First-principles data

formula  case  method  N(E) within ~0.2 eV of EF [states/eV per atom]  DOS spin polarization near EF [%]  maximum spin magnetic moment on a single atom [Bohr magnetons]
hafnium disilicide  (0001)-oriented film, thickness ≈ 11 Å, V substituted for the outermost Hf  HSEsol  0.264  -21.48  1.788